Ta₂NbSe₆H₃ (Cm) by HSE06+D3 → volume 16.8 Å^3/atom